Simulation summary

When SrFeRhAs₂ (No. 22) (F222-ordered) is calculated with HISS (remark: doubtful: it includes the strain energy of another functional's geometry), the energy relative to the I-4m2 order is -27.54 meV/atom.
When ordered In₀.₂Ga₀.₄Al₀.₄P (No. 44) is calculated with SevenNet-l3i5 (machine-learned potential), the energy relative to the I-4m2 order is -3.918 meV/atom.
When LaMnRuP₂ (No. 5) is calculated with vdW-DF3-opt1 (remark: doubtful: it includes the strain energy of another functional's geometry), the energy relative to the I-4m2 order is -20.77 meV/atom.
We ran BEEF-vdW on Sc₄SiPS₂ (No. 69) (remark: doubtful: it includes the strain energy of another functional's geometry) and found that its energy relative to the I-4m2 order is 12.42 meV/atom.